Task: estimate the sX-LDA result for AgPbBr$_{3}$ [Pm, monoclinic] (+1.2% (001) biaxial strain).
Answer: computed lowest direct bandgap 3.286 eV

Task: estimate the hybrid DFT (HSE06) result for Pb$_{2}$MgSnS$_{4}$ [Pmm2, orthorhombic] (in the Pb$_{2}$CdSnS$_{4}$ lattice).
Answer: computed lowest direct bandgap 0.202 eV

Task: estimate the DFT (r2SCAN) result for ScSi2NbO8 [I-4m2].
Answer: computed lowest direct bandgap 3.499 eV

Task: estimate the HSE06+D3(BJ) result for BiSAt [P2$_{1}$/m, monoclinic] (uniaxial strain ∥ [100]: +1.5%).
Answer: computed lowest direct bandgap 1.926 eV

Q: What does DFT (r2SCAN) give for Cd3STe2 [P63mc]?
A: The computed lowest direct bandgap is 0.619 eV.

Q: What does DFT-LDA give for HfZrN$_{2}$O [I4mm, tetragonal]?
A: The computed lowest direct bandgap is 1.964 eV.

Task: estimate the DSH result for NaH$_{2}$SI [Pmma, orthorhombic].
Answer: computed lowest direct bandgap 6.450 eV

Experimentally, unstrained MgSe (zincblende, F-43m) has a band gap of 4.0 eV.
Q: What does MS2 give for zinc blende MgSe [F$\bar{4}$3m, cubic] (-1.2% (001) biaxial strain)?
A: The computed lowest direct bandgap is 3.390 eV.